{"compound": "CsBiSnTe3", "space_group": "P2_1/m", "system": "Sn-119 Mossbauer data", "method": "r2SCAN+rVV10", "Sn isomer shift relative to CaSnO3 or SnO2 [mm/s]": 2.83, "Sn quadrupole splitting [mm/s]": 0.85, "tin electric field gradient (Vzz) [×10²¹ V/m²]": -10.2, "asymmetry parameter η of the Sn EFG tensor": 0.15}
{"compound": "Ag2CuNiF6", "space_group": "P2_1/c", "method": "r2SCAN+U", "C11 [GPa]": 118, "C12 [GPa]": 69.6, "C13 [GPa]": 72.2, "C22 [GPa]": 111, "C23 [GPa]": 67.4, "C33 [GPa]": 110}
{"compound": "C8H16Cl2CuHg2N8", "space_group": "P-1", "method": "r2SCAN+rVV10", "Cu atomic magnetic moment μ(Cu) [Bohr magnetons]": 0.62}
{"compound": "YNi6Si6", "space_group": "P-4b2", "method": "r²SCAN", "cell volume per atom [Å^3/atom]": 13}
{"compound": "C20H15ClN2O", "space_group": "P-1", "method": "r2SCAN with spin–orbit coupling", "r²SCAN energy gap with spin-orbit interaction [eV]": 1.84}
{"compound": "C5H5BF3NO", "space_group": "P-1", "method": "r2SCAN+rVV10", "boron electric field gradient (Vzz) [×10²¹ V/m²]": 0.38, "asymmetry parameter η of the B EFG tensor": 0.25, "B quadrupolar coupling constant CQ (absolute value) [MHz]": 0.372, "maximum boron nuclear quadrupole resonance (NQR) frequency [MHz]": 0.188, "oxygen electric field gradient (Vzz) [×10²¹ V/m²]": 11.8, "asymmetry parameter η of the O EFG tensor": 0.68}
{"compound": "Rb3Cu2HgF9", "space_group": "C2", "method": "r2SCAN+U", "average Bader volume of Rb [Å3]": 23.4, "average Bader volume of Cu [Å3]": 8.9, "average Bader volume of Hg [Å3]": 17.1, "average Bader volume of F [Å3]": 13.9}
{"compound": "HfCuZn4", "space_group": "P4/mmm", "method": "r²SCAN", "PDOS(EF) of hafnium 5d orbitals per eV per atom of Hf": 1.05, "PDOS(EF) of copper 3d orbitals per eV per atom of Cu": 0.056, "PDOS(EF) of zinc 3d orbitals per eV per atom of Zn": 0.010}
{"compound": "NdPd2Si2", "space_group": "I4/mmm", "method": "r²SCAN", "free-carrier plasma frequency [eV]": 5.55, "rms band velocity at the Fermi level [×10⁵ m/s]": 7.08, "resistivity–mean free path product (ρλ) [×10⁻¹⁶ Ω m²]": 11.6, "ωp,min [eV]": 4.79, "max. plasma freq. [eV]": 6.83, "ρλ along the most favorable axis [×10⁻¹⁶ Ω m²]": 8.05}
{"compound": "K2CuInCl6", "space_group": "Fm-3m", "method": "r2SCAN with spin–orbit coupling", "hole-band spin splitting [meV]": 0.00, "valence-band spin-splitting strength αv [eV Å]": 0.00, "conduction band spin-splitting energy [meV]": 0.00, "linear spin-splitting coefficient of the conduction band [eV Å]": 0.00}
{"compound": "Sr2Pb2YCu3O8", "space_group": "Pmna", "method": "r2SCAN shifted to the HSE06 gap", "refractive index in the long-wavelength limit": 2.39, "ε_inf": 5.69, "refractive index at 589 nm": 2.60, "long-wavelength birefringence": 0.147, "Δn at 589 nm": 0.252, "photon energy at which the direct absorption coefficient reaches 1 μm⁻¹ [eV]": 2.47}
{"compound": "Sc4Rh3Ga", "space_group": "P4/mmm", "method": "r²SCAN", "PDOS(EF) of scandium 3d orbitals per eV per atom of Sc": 0.29, "PDOS(EF) of rhodium 4d orbitals per eV per atom of Rh": 0.28, "PDOS(EF) of gallium 4s orbitals per eV per atom of Ga": 0.037, "PDOS(EF) of gallium 4p orbitals per eV per atom of Ga": 0.25}